First-principles data

We ran CHGNet 0.3.0 (machine-learned potential) on ScBi2FeO6 [R3] (+0.5% biaxial strain in the (0001) plane) and found that its energy difference ΔE with respect to the unstrained lattice is 0.427 meV/atom and its mean in-plane normal stress in the tension-positive convention is 1.003 GPa. When an atomically thin sheet of InSe (indium selenide) (both in-plane lattice constants changed by +1.2%) is calculated with DFT (PBE), the energy difference ΔE with respect to the unstrained lattice is 1.459 meV/atom and the average in-plane stress σ<sub>2D</sub> (+ tensile, − compressive) is 0.736 N/m. We ran PET-OMat-S (machine-learned potential) on MnFe4Co3 [Pm] (-1.5% uniaxial strain along [001]) and found that its energy difference ΔE with respect to the unstrained lattice is 2.284 meV/atom and its σ (uniaxial, tension positive) is -4.356 GPa. When Cr3Si-type Mo<sub>3</sub>Os (-2.4% (001) biaxial strain) is calculated with PET-OMat-S (machine-learned potential), the energy difference ΔE with respect to the unstrained lattice is 30.52 meV/atom and the mean in-plane normal stress in the tension-positive convention is -13.80 GPa. We ran GFN1-xTB (tight binding) on Ga<sub>5</sub>AlN<sub>6</sub> (gallium aluminum nitride) [No. 157] (uniaxial [11-20] strain of -1%) and found that its energy difference ΔE with respect to the unstrained lattice is 0.579 meV/atom and its σ (uniaxial, tension positive) is -1.448 GPa. When ScGeSbTe<sub>4</sub> [No. 160] (-1% (0001) biaxial strain) is calculated with rVV10, the energy difference ΔE with respect to the unstrained lattice is 1.379 meV/atom and the mean in-plane normal stress in the tension-positive convention is -0.707 GPa. We ran PET-OMat-S (machine-learned potential) on TiV2 [Fd-3m] (+0.75% uniaxial strain along [111]) and found that its energy difference ΔE with respect to the unstrained lattice is 0.032 meV/atom and its σ (uniaxial, tension positive) is 0.016 GPa. When double perovskite Cs<sub>2</sub>KInF<sub>6</sub> (+3% shear deformation between [110] and [001]) is calculated with DFT-LDA, the energy difference ΔE with respect to the unstrained lattice is 0.765 meV/atom and the tangential stress is 0.418 GPa. When ordered Ba<sub>0.5</sub>Sr<sub>0.5</sub>HfO<sub>3</sub> [No. 44] (+1.12% shear deformation between [100] and [010]) is calculated with DFT (PBEsol), the energy difference ΔE with respect to the unstrained lattice is 0.507 meV/atom and the tangential stress is 0.980 GPa. We ran Tersoff (force field) on ordered Ge<sub>0.625</sub>Si<sub>0.375</sub> [No. 156] (+3.6% axial strain along [1-100] at fixed cross-section) and found that its energy difference ΔE with respect to the unstrained lattice is 13.66 meV/atom and its σ (uniaxial, tension positive) is 5.507 GPa. We ran SevenNet-l3i5 (machine-learned potential) on Si<sub>2</sub>GeO<sub>6</sub> [No. 21] (+2.4% (100) biaxial strain) and found that its energy difference ΔE with respect to the unstrained lattice is 8.844 meV/atom and its mean in-plane normal stress in the tension-positive convention is 3.968 GPa. We ran DFT-LDA on Hg2SSe [P3m1] (+1.5% uniaxial strain along [0001], other dimensions held) and found that its energy difference ΔE with respect to the unstrained lattice is 1.685 meV/atom and its σ (uniaxial, tension positive) is 1.438 GPa.